Simulation summary

HISS gives O_i near the a-HfO2/a-Al2O3 interface (amorphous Al2O3 side of interface 1, depth 1.9 Å, bound to 1 Al and 2 Hf in the +2 charge state, 2 Al and 1 Hf in the -2 state) (remark: one site in one model; the defect moves or rebonds away from this site; not converged with the cell's size; its depth differs with its charge; the same calculation in HSE06 missed its lab check) a (+2/0) charge transition level above the VBM of amorphous HfO2 of 1.15 eV and a (0/-2) charge transition level above the VBM of amorphous HfO2 of 3.09 eV.